Computed values

| Compound | Space group | System | Theory | Remark | Electron work function [eV] |
|---|---|---|---|---|---|
| W5Mo4 | - | (100)-oriented film, thickness ≈ 9 Å | r2SCAN meta-GGA | - | 4.0 |
| BaMg3 | Fm-3m | (110)-oriented surface, t_film = 5.5 Å | r²SCAN+SOC | - | 2.5 |
| ScAu2Al | Fm-3m | (110) surface, 4.6 Å film | r2SCAN meta-GGA | - | 4.1 |
| Ti3B3N | Cmcm | (001) surface, 7.5 Å film | r2SCAN meta-GGA | - | 3.9 |
| HfGe | Cmcm | (001) surface, 9.6 Å film | r2SCAN meta-GGA | - | 3.6 |
| VTaC2 | C2/m | (100)-oriented surface, t_film = 19.4 Å | vdW-DF | - | 3.8 |
| Sc6Cu5Zn | Cmmm | (010)-oriented surface, t_film = 13.7 Å | SG4 | - | 3.5 |
| Ta2Rh2In | - | (001)-oriented film, thickness t ≈ 8 Å (ordered-cell indices), V substitution at the outermost Ta sites | r2SCAN meta-GGA | - | 3.9 |
| NiHfAs2 | - | (001)-oriented film, thickness t ≈ 13 Å (ordered-cell indices), Bi substitution at the outermost As sites | optB86b-vdW | - | 4.3 |
| Pd4Au2Cu5 | C2/m | (001) surface, 11.6 Å film | DFT (PBEsol) | - | 4.8 |
| UCuSb2 | P4/nmm | (101)-oriented surface, t_film = 11.7 Å | rVV10 | - | 4.5 |
| ordered TiTa0.5Nb1.5 | P-1 | (001)-oriented surface, t_film = 13.8 Å | r2SCAN meta-GGA | - | 4.7 |
| AuAgSb | F-43m | (110)-oriented surface, t_film = 9.1 Å | r2SCAN meta-GGA | - | 4.7 |
| Ti5InBi2 | I4/mcm | (101)-oriented surface, t_film = 12.0 Å | r²SCAN+SOC | - | 3.9 |
| AuCu2Sn4 | R-3m | (10-11)-oriented surface, t_film = 11.2 Å | HSEsol | - | 4.3 |
| Ta5Mo4Pt | P4/mmm | (101)-oriented surface, t_film = 12.6 Å | r²SCAN+SOC | doubtful: the cells may differ in a second way, such as a distortion that only some of them made, so their differences needn't come from the stated change | 3.8 |